According to r2SCAN, a neutral vacancy on the Fe sublattice in ferrous dititanate (FeTi₂O₅) (Cmcm) (48-site supercell) has a mean outward shift of the defect site's first shell of neighbours of 0.100 Å and a largest shift of a host atom of 0.162 Å.